Calculations on the gas-phase reaction BMe2(NHiPr) → BMe2(NH2) + propene with ωB97M-V//PBE0-D3(BJ) (remark: not checked against measurements) yield a reaction enthalpy at 298 K of 69.5 kJ/mol, a Gibbs energy of reaction at 298 K and 1 bar of 19 kJ/mol, a Gibbs energy of reaction at 500 K and 1 bar of -17 kJ/mol and a Gibbs energy of reaction at 700 K and 1 bar of -53 kJ/mol.
Calculations on the reaction Ru(dmbd)(CO)2* + H2 → Ru(dmbd)(CO)(H2)* + CO on β-Si3N4(0001) with 6.0 OH and 6.0 NH per nm², carrying the product of Ru(dmbd)(CO)3 → Ru(dmbd)(CO)2* + CO (1.50 nm² cell, gas at 10 Pa) with transition-state theory on rev-vdW-DF2//r²SCAN+rVV10 (remark: not checked against measurements; the adsorbed and transition states count from slightly different forms of the surface; the reference surface relaxed to a lower form; the slab has a lower form) yield a log10 of the net rate per site in s⁻¹, ignoring competing reactions (150 °C) of -16.4, a log10 of the net rate per site in s⁻¹, ignoring competing reactions (250 °C) of -12.7, a log10 of the net rate per site in s⁻¹, ignoring competing reactions (350 °C) of -10.1 and a log10 of the net rate per site in s⁻¹, ignoring competing reactions (450 °C) of -8.3.
Calculations on an O atom (bonded to 2 Si of the surface) of adsorbed atomic O on clean (010) face of orthorhombic NiSi (Pnma, shortest axis b) (coverage = 0.89/nm2) with r²SCAN on r²SCAN+rVV10 geometries (remark: the thin slab distorts; the surface is metastable, as it has a lower form; a bond of the surface opens) yield a Bader charge of O (ground state) of -1.59 e, a Bader charge of O (with the core hole, counting its charge) of -0.98 e and an adsorbate's gain of Bader electrons with the core hole (which overstates the charge transfer) of 0.40.
Calculations on the gas-phase electron–C2F3Cl collision process yielding the CFClCF⁺ fragment ion, a neutral F atom and 2 free electrons (parent molecule: chlorotrifluoroethylene) with ωB97M-V//ωB97X-D3(BJ) (remark: a ground state's spin is unsure) yield a thermochemical threshold energy at 0 K of 15.09 eV.
Calculations on the reaction H2O(g) → OH* + H* (dissociative adsorption; OH goes to the In atom and H to the P atom) at two top atoms that surface each other across a trough (bare In and bare P) on clean InP(110) (1.47 nm² cell) with r²SCAN+rVV10 yield a zero-point correction to the activation barrier (from the adsorbed state) of -0.17 eV, a zero-point correction to the transition-state energy (relative to the separated reactants) of -0.08 eV, a zero-point correction to the adsorption energy before reaction of 0.09 eV and a zero-point correction to the reaction energy (from the separated reactants to the product) of -0.02 eV.
Calculations on the 180° polarization domain wall on (10-10) in wurtzite-structure Ga0.667Y0.333N (inversion domain boundary of zigzag IDB* type, one randomly generated alloy arrangement with 216 sites) with HSE06 on r²SCAN+rVV10 geometries (remark: not checked against measurements) yield a wall energy of 151 mJ/m² and a mean barrier for the wall to move one step, held flat of 316 mJ/m².
With scalar-relativistic LDA, we obtain for an isolated pair of neutral K and Ge atoms (lowest electronic state found, relative to the separate atoms) (remark: not checked against measurements) an interaction energy (0.5 Å apart) of 1148.4 eV, an interaction energy (0.6 Å apart) of 620.5 eV, an interaction energy (0.7 Å apart) of 366.1 eV, an interaction energy (0.8 Å apart) of 232.3 eV, an interaction energy (0.9 Å apart) of 153.3 eV and an interaction energy (1 Å apart) of 102.1 eV.
With harmonic transition-state theory on r²SCAN+rVV10//rev-vdW-DF2, we obtain for the reaction IrCl* → Ir* + Cl* on Si-terminated IrSi(011) (axes b < a < c) (remark: the same calculation in rev-vdW-DF2 missed its lab check on barriers) a log10 of the forward rate constant in s⁻¹ (200 °C) of 8.3, a log10 of the forward rate constant in s⁻¹ (300 °C) of 9.0, a log10 of the forward rate constant in s⁻¹ (400 °C) of 9.5 and a log10 of the backward rate constant in s⁻¹ (300 °C, per site at unit coverages) of 9.7.
With LDA + Kubo-Greenwood on PBEsol geometries, we obtain for oxygen atoms inserted at random interstitial positions in wolfram (Im-3m) (concentration of 6.0 per 100 host sites, no thermal vibrations, isotropic average) (remark: not checked against measurements; spin-orbit coupling, which is left out, would probably raise it) a residual resistivity of 46.8 μΩ cm and a residual resistivity per defect concentration of 7.8 μΩ cm per % of sites.
Calculations on Pb on Zr's site in HfZrO4 (Cmmm) with DFT-HSE06 (remark: this charge state isn't settled) yield a distance from the Pb atom to its nearest neighbour, O (charge +1) of 2.11 Å, a displacement of the Pb atom from the lattice site (charge +1) of 0.13 Å, a distance from the Pb atom to its nearest neighbour, O (charge 0) of 2.13 Å, a displacement of the Pb atom from the lattice site (charge 0) of 0.00 Å, a distance from the Pb atom to its nearest neighbour, O (charge -2) of 2.33 Å and a displacement of the Pb atom from the lattice site (charge -2) of 0.00 Å.
Calculations on an H atom (neighbours Ga at 1.75 Å (which has 4 O), Ga at 1.87 Å (4 O); nearest O at 2.56 and 2.60 Å) at an O vacancy holding one H (charge 0; as H on metal; the missing O was bonded to 2 In and 1 Ga; nearest metals Ga at 1.6 Å, In at 1.8 Å, In at 3.2 Å, Ga at 3.2 Å and Zn at 3.5 Å) in amorphous In-Ga-Zn-O (In:Ga:Zn = 2:1:2) with HSE06 on r²SCAN geometries (remark: not checked against measurements; a learned potential made the glass; this form is never the stable one in HSE06) yield an isotropic ¹H hyperfine coupling of 101 MHz, a principal ¹H hyperfine value (smallest in size) of 97.0 MHz, a principal ¹H hyperfine value (middle in size) of 98.0 MHz and a principal ¹H hyperfine value (largest in size) of 108 MHz.
With PBE0-D3(BJ)//ωB97X-D3(BJ) (ωB97X-V for some structures), we obtain for the initial complex formed between Ru(C6H6) and SiH2Cl2 in the gas phase before the oxidative-addition step that yields RuH(SiHCl2)(C6H6) (in the S = 1 spin state) (remark: not checked against measurements) an enthalpy at 298 K relative to the separated reactants of -14.1 kJ/mol.
Calculations on the reactant complex of the gas-phase ligand exchange Nb((CH3)3CN)(N(CH3)2)3 + AlH3 → NbH((CH3)3CN)(N(CH3)2)2 + AlH2(N(CH3)2) (spin multiplicity 1) with ωB97X-D3(BJ) yield a Nb-N distance (bond that the reaction breaks) of 1.96 Å, a Nb-N Mayer bond order (bond that the reaction breaks) of 1.03, a Al-H distance (bond that the reaction breaks) of 1.67 Å, a Al-H Mayer bond order (bond that the reaction breaks) of 0.62, a Nb-H distance (bond that the reaction forms) of 2.11 Å and a Nb-H Mayer bond order (bond that the reaction forms) of 0.32.
Calculations on dysprosium-doped wurtzite AlN (8.33% of cation sites) (σ = 0, Al44Dy4N48 SQS (one configuration), homogeneous P reversal, wurtzite → h-BN-like → inverted wurtzite) with DFT (LDA) (remark: the same calculation in r2SCAN+rVV10 missed its lab check; real films switch at far lower fields) yield an intrinsic coercive field from the path's steepest slope (forward) of 25.4 MV/cm and an intrinsic coercive field from the path's steepest slope (backward) of 25.3 MV/cm.
Calculations on the F dopant at the O site of amorphous In-Zn-O with cation ratio In:Zn = 1:5 (O site, d(O–Zn) = 1.98, 2.01 Å and d(O–In) = 2.16, 2.23 Å in the pristine structure) with HISS (remark: a learned potential made the glass; not checked against measurements; one site in one model; in a larger cell the conduction band may take its electrons) yield a transition level below conduction band (+1/-1) of -0.71 eV.
With DFT-r2SCAN, we obtain for an O atom (bonded to 2 In, 1 Ga and 1 Zn; 3.71 Å from the defect) at interstitial H (charge +1; as a hydroxyl; nearest metals In at 2.6 Å, In at 2.6 Å, In at 2.9 Å, Ga at 3.1 Å and In at 3.1 Å) in underdense amorphous InGaZnO4 of density 5.24 g/cm³ (remark: not checked against measurements; a learned potential made the glass; without the cell's charged background, about 0.2 eV higher per unit of positive charge; with the core hole its sign may differ) an initial-state O 1s binding-energy shift (relative to its element's mean in the defect-free film) of -0.18 eV and an initial-state O 1s binding-energy shift (relative to the same atom without the defect) of 0.08 eV.